The reaction NH3(g) → NH2* + H* (dissociative adsorption; NH2 goes to the Si atom and H to the C atom) at two bonded surface atoms (bare Si and bare C) on 4H-polytype SiC(11-20) otherwise covered by H (1.07 nm² simulation cell) was studied in rev-vdW-DF2//r2SCAN+rVV10 (remark: not checked against measurements), where its adsorption energy before reaction (negative if bound) equals -1.37 eV and its energy change on going from the separated reactants to the product equals -3.23 eV. The etch step (*Si)3SiH + H2(g) → (*Si)2SiH2 + *SiH (H2 breaking the Si-Si back bond) on Si(111) covered by 1 ML H (one per top Si atom) (in-plane supercell area: 1.15 nm2) was studied in r2SCAN+rVV10 (remark: not checked against measurements), where its adsorption energy before reaction (negative if bound) equals -0.01 eV and its energy change from the separated reactants to the product equals 0.85 eV. Within RPBE//r2SCAN+rVV10, the reaction O-Hf(C5H5)(NMe2)2* + O3 → O-Hf(NMe2)2(C5H5O3)* (oxidant's insertion; following O-H* + HfCp(NMe2)3 → O-Hf(C5H5)(NMe2)2* + HNMe2; the grafted Hf is bonded to two O of the surface) on hydroxylated m-HfO2(-111) with 2.3 terminal and 2.3 bridging OH groups per nm² (1.31 nm² simulation cell) (remark: not checked against measurements) is found to have an adsorption energy before reaction (negative if bound) of -0.01 eV and an energy change on going from the separated reactants to the product of -0.38 eV. Within ωB97M-V//r2SCAN+rVV10, the etch step (*O)2Si(OH)2 + HF(g) → (*O)2SiF(OH) + H2O(g) (HF replacing OH) on silanol-terminated alpha-quartz SiO2 (0001) surface, 9.7 OH nm⁻², all geminal (in-plane supercell area: 1.44 nm2) (remark: not checked against measurements) is found to have an adsorption energy before reaction (negative if bound) of -0.46 eV, a reaction energy from the separated reactants to the separated products of 0.00 eV, an energy of the separated products relative to the separated reactants, at the most favourable site found of -0.09 eV, a reaction energy before product desorption, relative to the separated reactants of -0.47 eV and a reaction energy of the product desorption step of 0.47 eV. Within rev-vdW-DF2//r2SCAN+rVV10, the reaction AsH3(g) → AsH2* + H* (dissociative adsorption) at the two atoms of one dimer (bare Si and bare Si) on clean Si(001)-(2×1) with one subsurface Sn atom just below the reaction site (2.36 nm² simulation cell) (remark: not checked against measurements; the adsorbed state is at another site) is found to have an adsorption energy before reaction (negative if bound) of -0.85 eV. The etch step (*Ge)2(*GeCl)GeCl + Cl2(g) → (*Ge)2GeCl2 + *GeCl2 (Cl2 breaking the Ge-Ge dimer bond) on Ge(100)(2×1)-Cl, one Cl atop each dimer atom (in-plane supercell area: 1.28 nm2) was studied in HSE06-D3(BJ)//r2SCAN+rVV10 with a ωB97M-V cluster correction (remark: not checked against measurements), where its adsorption energy before reaction (negative if bound) equals -0.19 eV and its energy change from the separated reactants to the product equals -1.72 eV. Within rev-vdW-DF2//r2SCAN+rVV10, the ligand transfer F* + Sn(acac)2 → acac* + SnF(acac), which hands acac to a top Al atom (originally bonded to 2 O and 2 F) on a-Al2O3 with 7.2 F/nm² (in-plane supercell area: 1.11 nm2) (remark: not checked against measurements; one patch of a glass that a learned potential made; the surface is metastable, as it has a lower form) is found to have an adsorption energy before reaction (negative if bound) of -1.95 eV, a reaction energy from the separated reactants to the separated products of -0.71 eV, a reaction energy before product desorption, relative to the separated reactants of -1.97 eV, a reaction energy of the product desorption step of 1.26 eV and a ΔEr between separated reactants and separated products, surface in its lowest-lying structure found of -0.86 eV. The reaction H(g) + Cl* → HCl(g) (abstraction by a radical) at a surface Ge atom next to Ge on Si(001)-2x1:Cl (2.36 nm² simulation cell) was studied in HSE06-D3(BJ)//r2SCAN+rVV10 (remark: not checked against measurements), where its adsorption energy before reaction (negative if bound) equals -0.02 eV, its reaction energy from separated reactants to separated products equals -0.84 eV, its reaction energy ΔE, separated reactants → adsorbed products (before desorption) equals -1.13 eV and its E_des (product) equals 0.30 eV. Within HSE06-D3(BJ)//r2SCAN+rVV10, the etch step ClF3(g) → ClF2 (near the surface, with no covalent bond to it) + F (on 1 S), where the ClF2 is held as an anion (ClF3 breaking its Cl-F bond) on monolayer WS2 (1.39 nm² cell) (remark: not checked against measurements) is found to have a reactant adsorption energy (negative if bound) of -0.33 eV and an E_rxn (product minus isolated reactants) of -0.25 eV. The etch step *NH + HBr(g) → Br (on 1 Si) + *NH-H (HBr splitting its H-Br bond; once the site has reacted with 1 HBr) on bare (10-10) surface of β-Si3N4 (lateral cell size: 1.32 nm²) was studied in r2SCAN+rVV10 (remark: not checked against measurements), where its reactant adsorption energy (negative if bound) equals -0.47 eV. Within RPBE//r2SCAN+rVV10, the reaction SiH3CH3(g) → SiH2CH3* + H* (dissociative adsorption) at the two atoms of one dimer (bare Si and bare Si) on clean Si(001)-2×1, with one P atom just under the site (2.36 nm² cell) (remark: not checked against measurements) is found to have an adsorption energy before reaction (negative if bound) of 0.03 eV and an energy change on going from the separated reactants to the product of -1.68 eV. The etch step *Ti + *NH2 + HF(g) → *Ti-F + NH3(g) (HF turning NH2 into NH3; once the site has reacted with 1 HF) on TiN(111), with a full layer of NH in the places of the next N (in-plane supercell area: 0.93 nm2) was studied in RPBE//r2SCAN+rVV10 (remark: not checked against measurements), where its adsorption energy before reaction (negative if bound) equals -0.26 eV, its reaction energy from the separated reactants to the separated products equals -0.10 eV, its energy of the separated products relative to the separated reactants, at the most favourable site found equals -1.57 eV and its reaction energy before product desorption, relative to the separated reactants equals -0.21 eV. Within r2SCAN+rVV10, the etch step *In + *PH2 + HF(g) → *In-F + PH3(g) (HF turning PH2 into PH3; once the site has reacted with 1 HF) on InP(100)-(2×2), ending in P dimers with one H each (in-plane supercell area: 1.39 nm2) (remark: not checked against measurements) is found to have an adsorption energy before reaction (negative if bound) of -0.57 eV and a reaction energy from the separated reactants to the separated products of 1.85 eV. Within r2SCAN+rVV10, the ligand transfer O* + Hhfac → O-H* + hfac*, which hands hfac to a top Sn atom (originally bonded to 5 O) on (110)-oriented rutile SnO2 with a bare surface (in-plane supercell area: 1.29 nm2) (remark: not checked against measurements; sensitive to the slab's thickness) is found to have an adsorption energy before reaction (negative if bound) of -1.75 eV and an energy change from the separated reactants to the product of -3.24 eV.